Simulation summary

We ran PBE+D3(BJ) on MgGa2GeN4 (space group #82) (remark: doubtful: it includes the strain energy of another functional's geometry) and found that its heat of formation is -0.69 eV/atom.

We ran DFT-PBEsol on Nb2CN (space group Amm2) and found that its heat of formation is -0.94 eV/atom.

When ordered Cd0.2Zn0.8Se (space group #119) is calculated with DFT (r2SCAN) (remark: doubtful: it includes the strain energy of another functional's geometry), the heat of formation is -0.82 eV/atom.

We ran SevenNet-0 (machine-learned potential) on ordered Sn0.5Ge0.25Si0.25 (space group #6) and found that its heat of formation is 0.10 eV/atom.

When TiMo2NbSi4 (space group #25) is calculated with PET-MAD-S 1.6 (machine-learned potential), the heat of formation is -0.30 eV/atom.

When Cr3BTeO9 (space group #173) is calculated with PBE+U, the heat of formation is -2.17 eV/atom.

We ran DFT (r2SCAN) on MnFe2Pt3Ni6 (space group #25) (remark: doubtful: it includes the strain energy of another functional's geometry) and found that its heat of formation is -0.27 eV/atom.

When As4NI (space group #156) is calculated with DFT (LDA), the heat of formation is 0.22 eV/atom.

When AlB3N4 (space group #44) is calculated with PBE+D3(BJ), the heat of formation is -0.83 eV/atom.

We ran DFT-PBE on ordered RuGe0.25Si0.75 (space group #146) (remark: doubtful: it includes the strain energy of another functional's geometry) and found that its heat of formation is -0.45 eV/atom.

We ran LAK on In2GaAlSe6 (space group P-6m2) (remark: doubtful: it includes the strain energy of another functional's geometry) and found that its heat of formation is -0.58 eV/atom.

We ran SevenNet-0 (machine-learned potential) on AuBe5-type HfNi5 and found that its heat of formation is -0.36 eV/atom.

We ran DFT-PBE on Cu6CdCl8 (space group #225) and found that its heat of formation is -0.39 eV/atom.

When MgCoO2 (space group #156) is calculated with DFT (r2SCAN) (remark: not the ground state; doubtful: it includes the strain energy of another functional's geometry), the heat of formation is -2.02 eV/atom.

When CoFe7B4 (space group Cmm2) is calculated with DFT-PBEsol, the heat of formation is -0.37 eV/atom.

When InBNP (space group #187) is calculated with r2SCAN+D3(BJ), the heat of formation is 0.29 eV/atom.

When La2ScTiO6 (space group #87) is calculated with DFT-PBE, the heat of formation is -3.31 eV/atom.

When Zn2VAsO7 (space group C2/m) is calculated with LAK (remark: doubtful: it includes the strain energy of another functional's geometry), the heat of formation is -1.96 eV/atom.

When InB3N4 (space group Imm2) is calculated with PET-OMAD-S (machine-learned potential) (remark: doubtful: it includes the strain energy of another functional's geometry), the heat of formation is -0.15 eV/atom.

We ran PET-MAD-S 1.6 (machine-learned potential) on HfSeTe (space group #8) (Cm order with 54% unlike pairs) (remark: doubtful: it includes the strain energy of another functional's geometry) and found that its heat of formation is -1.25 eV/atom.

We ran rev-vdW-DF2 on H12CuGeN2O6 (space group #2) and found that its heat of formation is -0.88 eV/atom.

We ran vdW-DF-C09 on BaSnO2 (space group P4/nmm) and found that its heat of formation is -1.95 eV/atom.

When MgCAg3 (space group #221) is calculated with DFT-PBEsol, the heat of formation is 0.52 eV/atom.

When SrAl2HfO6 (space group #155) is calculated with DFT (LDA), the heat of formation is -3.47 eV/atom.

When A15 Ta3Ge (space group #223) is calculated with DFT-PBEsol, the heat of formation is -0.20 eV/atom.

When Ge2BiSb3Te8 (space group Pm) is calculated with DFT (r2SCAN), the heat of formation is 0.03 eV/atom.

We ran DFT-PBEsol on AlGaB2N4 (space group P-42m) and found that its heat of formation is -0.90 eV/atom.

We ran DFT-PBEsol on Ti5Pt5Ge3Si2 (space group R3m) and found that its heat of formation is -0.93 eV/atom.

When TaTe2 (space group P63/mmc) is calculated with PBE+D3(BJ), the heat of formation is -0.31 eV/atom.

We ran DFT (r2SCAN) on niobium pentoxide (space group #10) and found that its heat of formation is -2.86 eV/atom. Measurements on it find a formation enthalpy of -1902 kJ/mol, or -2.8162 eV/atom (α, 298 K).

We ran DFT-PBE on ordered In0.25Ga0.25Al0.5Sb (space group #6) and found that its heat of formation is -0.13 eV/atom.

We ran DFT (r2SCAN) on Ta2Nb3VN6 (space group #156) (P3m1 order with 0% unlike pairs) and found that its heat of formation is -1.34 eV/atom.